First-principles data

atomic C overlayer on Si-terminated TiSi2(111), Strukturbericht type C54, 1.36 nm² cell by rev-vdW-DF2 (remark: the surface itself rearranges) => work function (5.1 per nm²) 4.80 eV, mean Bader charge per adsorbate (5.1 per nm²) -2.18 e, work function (6.6 per nm²) 4.76 eV, mean Bader charge per adsorbate (6.6 per nm²) -2.20 e, work function (10.3 per nm²) 4.64 eV, mean Bader charge per adsorbate (10.3 per nm²) -2.20 e
gas-phase reaction Zr(allyl)(NMe2)3 → Zr(NMe2)3 + allyl by ωB97M-V//PBE0-D3(BJ) (remark: not checked against measurements) => bond dissociation enthalpy at 298 K 275.2 kJ/mol, Gibbs energy of reaction at 298 K and 1 bar 223 kJ/mol, Gibbs energy of reaction at 500 K and 1 bar 187 kJ/mol, Gibbs energy of reaction at 700 K and 1 bar 152 kJ/mol
fluorinated bixbyite In2O3(111), with 3.4 bridging F per nm², etch step HBr(g) → Br (on 3 In) + H (on 1 O) (HBr splitting its H-Br bond, starting over In and O), 1.78 nm² cell by r²SCAN+rVV10 (remark: not checked against measurements; no saddle was found) => activation barrier (from the start of the path) 0.00 eV
fluorinated α-Al2O3(0001), with 15.3 bridging F per nm² by HSE06//r²SCAN+rVV10 (remark: a thin slab's edges, which may be those of its other face) => valence band maximum relative to the vacuum level -10.19 eV, conduction band minimum relative to the vacuum level -1.50 eV
diamond cubic Si in Fd-3m, Au on Si's site, charge 0, spin 1/2, about C1 symmetry, nucleus: Si with 3 Si at 2.33 to 2.38 Å and 1 Au at 2.44 Å, 3.97 Å from the atom with the most spin by HSE06 (remark: not the lowest state that a search found; the ground state is unsure; the isotropic part lacks core polarization) => isotropic ²⁹Si hyperfine coupling a -75.2 MHz, axial ²⁹Si hyperfine coupling b (A∥ = a + 2b) -21.7 MHz
the (111)[1-10] symmetric tilt grain boundary in C11b MoSi2 by r²SCAN (remark: not checked against measurements) => grain boundary energy 2.078 J/m², excess volume per area 0.29 Å
gaseous TaOI2, name: diiodooxotantalum by PBE0-D3(BJ)//ωB97X-D3(BJ) (remark: not checked against measurements; probably a little low, as the bonds to iodine come out too short) => vertical electron affinity 1.86 eV
4H-carborundum, H_i–C_Si pair, 4H polytype, charge -1, Cs symmetry, local vibrational mode: the 2nd highest of 3, a bend or wag of H across its bond to C by RPBE at r²SCAN's lattice => harmonic wavenumber 1321 cm-1
baddeleyite (zirconium(IV) oxide), C_O center, charge +2, spin 1, on the O site with 3 Zr at a mean 2.09 Å, about C1 symmetry by r²SCAN on HSE06 geometries (remark: such values missed their lab check; this charge is never the stable one; the ground state is unsure; not corrected for spin contamination; values under 150 MHz may be the supercell's) => zero-field splitting D (spin-spin part only) 17012 MHz, size of the zero-field splitting E (spin-spin part only) 113 MHz
gas-phase dissociation PH(iPr) → P(iPr) + H by ωB97M-V//ωB97X-D3(BJ) (remark: not checked against measurements) => bond dissociation energy at 0 K 3.27 eV
SiO2/Si3N4 interface, Si atom (bonded to 1 O at 1.61 Å and 3 N at 1.69 to 1.72 Å; at the interface) in a stack by HSE06 ΔSCF (remark: atoms' shifts narrowly missed their lab check; one small model of the interface; the frozen core made Si's shifts 12% too large in test molecules) => core-level Si 2p binding-energy shift (relative to the mean line inside the amorphous Si3N4) 0.10 eV
ZnO (zinc monoxide), Rh_Zn center, net spin 1 μB at charge +2 and 2 μB at charge +1 by HSE06 + one-dimensional multiphonon theory (remark: such values missed their lab check badly, and real capture can be far faster) => direct multiphonon capture cross-section at 300 K (hole capture at charge +1) 1.5e-17 cm², direct multiphonon capture cross-section at 150 K (hole capture at charge +1) 2.3e-18 cm², direct multiphonon capture cross-section at 450 K (hole capture at charge +1) 3.3e-17 cm², direct multiphonon capture coefficient at 300 K (hole capture at charge +1) 1.4e-10 cm³/s, activation energy of the capture cross-section near 300 K (hole capture at charge +1) 0.06 eV